Task: estimate the r2SCAN result for InAu6Ca5 (Immm, #71).
Answer: interband imaginary permittivity ε″ at 0.5 eV 107, interband imaginary permittivity ε″ at 0.75 eV 65, interband imaginary permittivity ε″ at 1 eV 38, interband imaginary permittivity ε″ at 1.25 eV 22, interband imaginary permittivity ε″ at 1.5 eV 15 and interband imaginary permittivity ε″ at 2 eV 9.0

Task: estimate the r2SCAN result for Sn2La3Ge2 (Immm, #71).
Answer: shortest Ge–Ge bond length 2.45 Å, nearest-neighbour bond length d(Sn–Ge) 2.80 Å and nearest-neighbour bond length d(La–Ge) 3.22 Å

Q: What does r2SCAN+rVV10 give for Ta2RhS6 (C2/m)?
A: The elastic constant C11 is 43.6 GPa, the elastic constant C12 is 10.7 GPa, the elastic constant C13 is 20.7 GPa, the elastic constant C22 is 218 GPa, the elastic constant C23 is 34.7 GPa and the elastic constant C33 is 192 GPa.

Q: What does r2SCAN give for monoclinic GdAl3B4O12 (C2, #5)?
A: The b-axis hole mass mh,b is 15 mₑ.

Q: What does r2SCAN give for MgP (P42/mnm, #136)?
A: The shortest P–P bond length is 2.23 Å and the nearest-neighbour bond length d(Mg–P) is 2.58 Å.

Q: What does r2SCAN give for ULi7S6 (R3, #146)?
A: The in-plane (ab) electron effective mass is 15 mₑ.

Q: What does r2SCAN give for In4Mg3Ba2 (Cmce, #64)?
A: The main component Vzz of the EFG tensor at Ba is -2.23 ×10²¹ V/m², the EFG asymmetry parameter η at the Ba site is 0.31, the magnitude of e²qQ/h at the Ba site is 12.7 MHz and the highest nuclear quadrupole resonance frequency of barium is 6.46 MHz.

Q: What does r2SCAN+rVV10 give for AuLaSrTeSe2 (Cmcm, #63) (remark: elastically unstable)?
A: The mass per unit volume is 6.69 g/cm^3.

Task: estimate the r2SCAN+rVV10 shifted to the HSE06 gap result for Ba3NBr3 (C2/m, #12).
Answer: RI at 589 nm (30° from the c axis) 1.93, refractive index at 589 nm in a direction 42° from the a axis 2.02 and refractive index at 589 nm for light polarized along b 2.08

Task: estimate the r2SCAN result for ordered CaGa0.75Al0.25 (Pmm2, #25).
Answer: volume 26.2 Å3/atom

Task: estimate the HSE06 result for Nb2(PO4)3 (Pbcn).
Answer: calculated band gap Eg 0.00 eV

Q: What does r2SCAN give for PdSbF6 (Fm-3m, #225)?
A: The main component Vzz of the EFG tensor at Pd is 0.00 ×10²¹ V/m², the main component Vzz of the EFG tensor at Sb is 0.00 ×10²¹ V/m², the main component Vzz of the EFG tensor at F is 18.4 ×10²¹ V/m² and the EFG asymmetry parameter η at the F site is 0.00.

Task: estimate the r2SCAN result for 99Ru Mössbauer spectroscopy of Ru2Ba5O9Br2 (P63/mmc, #194).
Answer: δIS (Ru, rel. to Ru metal) 0.06 mm/s, nuclear quadrupole coupling constant of ruthenium -0.07 mm/s, main component Vzz of the EFG tensor at Ru -0.95 ×10²¹ V/m² and EFG asymmetry parameter η at the Ru site 0.09

Q: What does r2SCAN+rVV10 give for BaLiCs2Br5 (Cmc21, #36)?
A: The conduction-band effective mass is 0.88 mₑ.

Q: What does r2SCAN give for Al3PtLa2 (R-3m, #166)?
A: The ħω_p (intraband, unscreened) is 4.23 eV, the minimum unscreened plasma energy over polarizations is 4.08 eV, the lowest-energy plasmon is 13.42 eV, the −Re(ε)/Im(ε) at a wavelength of 633 nm is 0.28, the total solar absorptance of an opaque surface is 35 % and the luminous transmittance T_lum for a 10 nm thin film is 21 %.

Q: What does r2SCAN+rVV10 give for Cs8AuI3Br4 (R-3m)?
A: The volume is 50.4 Å3/atom.

Task: estimate the r2SCAN+rVV10 shifted to the HSE06 gap result for ordered BaI1.5Br0.5 (C2/m, #12).
Answer: RI at 589 nm (21° from the c axis) 1.89, refractive index at 589 nm for light polarized along b 1.90 and refractive index at 589 nm in a direction 44° from the a axis 1.91

Task: estimate the r2SCAN result for Fe2NbGe (Fm-3m).
Answer: 450 nm reflectance 51 %, 550 nm reflectance 48 %, 633 nm reflectance 54 % and 650 nm reflectance 54 %

Q: What does r2SCAN give for BiY6P2S3 (C2/m, #12)?
A: The volume-normalised absorption cross-section of a small spherical particle in water over 400–700 nm is 13 μm²/μm³ and the volume-normalised absorption cross-section of a small spherical particle in water over 700–1350 nm is 21 μm²/μm³.

Task: estimate the r2SCAN result for CoCaGe2 (Cmcm, #63).
Answer: magnitude of e²qQ/h at the Co site 30.8 MHz, highest nuclear quadrupole resonance frequency of cobalt 6.58 MHz, main component Vzz of the EFG tensor at Ge 9.25 ×10²¹ V/m², EFG asymmetry parameter η at the Ge site 0.42, magnitude of e²qQ/h at the Ge site 43.8 MHz and highest nuclear quadrupole resonance frequency of germanium 7.20 MHz

Q: What does r2SCAN give for LaLi3P2 (P-3m1, #164)?
A: The in-plane (ab) electron effective mass is 0.35 mₑ and the electron effective mass along c is 0.49 mₑ.

Q: What does r2SCAN give for Zr2As (P-62m, #189)?
A: The ħω_p (intraband, unscreened) is 2.32 eV, the minimum unscreened plasma energy over polarizations is 2.07 eV, the lowest-energy plasmon is 18.30 eV, the −Re(ε)/Im(ε) at a wavelength of 633 nm is 0.30, the total solar absorptance of an opaque surface is 42 % and the luminous transmittance T_lum for a 10 nm thin film is 24 %.

Task: estimate the r2SCAN result for Al2Au2Ca (P4/nmm, #129).
Answer: elastic constant C11 132 GPa, elastic constant C12 51.8 GPa, elastic constant C13 77.2 GPa, elastic constant C33 134 GPa, elastic constant C44 30.8 GPa and elastic constant C66 24.6 GPa

Task: estimate the r2SCAN result for Zn4Au5Sc (P4/mmm, #123).
Answer: average Bader charge of Sc 1.66 e, average Bader charge of Au -0.81 e and average Bader charge of Zn 0.60 e

When LiNaB4O7 (Fdd2) is measured, the density is 2.563 g/cm³ (calculated from X-ray cell, X-ray diffraction).
Task: estimate the r2SCAN result for LiNaB4O7 (Fdd2, #43).
Answer: energy above the convex hull 0.0 meV/atom, E_coh 6.21 eV/atom and mass per unit volume 2.57 g/cm^3

Task: estimate the r2SCAN result for NbMgSc (P4/nmm, #129).
Answer: ΔHf 0.00 eV/atom

Q: What does r2SCAN give for TlFe13Pr6 (I4/mcm, #140)?
A: The Bader volume averaged over Pr sites is 26.0 Å³, the Bader volume averaged over Fe sites is 15.2 Å³ and the Bader volume averaged over Tl sites is 42.4 Å³.

Q: What does r2SCAN give for Ti5NbRu4 (P4/mmm)?
A: The Bader volume averaged over Ti sites is 9.7 Å³, the Bader volume averaged over Nb sites is 21.2 Å³ and the Bader volume averaged over Ru sites is 20.1 Å³.

Task: estimate the r2SCAN+rVV10 result for SnCs4O4 (P21/c, #14).
Answer: elastic constant C11 51.1 GPa, elastic constant C12 24.6 GPa, elastic constant C13 26.4 GPa, elastic constant C22 41.8 GPa, elastic constant C23 13.3 GPa and elastic constant C33 44.2 GPa

Task: estimate the r2SCAN result for EuPb3 (Pm-3m).
Answer: unsigned on-site spin magnetic moment (Eu, w/ SOC) 6.86 μ_B

Task: estimate the r2SCAN+rVV10 result for NH4HgCl2 (Cm).
Answer: calculated energy gap including spin-orbit interaction 0.00 eV

Task: estimate the r2SCAN result for CoBaSi2 (Pmmn, #59) (remark: metallic, and in good metals electrons carry most of the heat).
Answer: Pugh's ductility index (B/G) 2.32, longitudinal wave velocity 4.83 km s⁻¹, shear sound velocity 2.53 km s⁻¹, Debye-averaged speed of sound 2.83 km s⁻¹, Debye temperature 309 K and minimum lattice thermal conductivity 0.74 W/m-K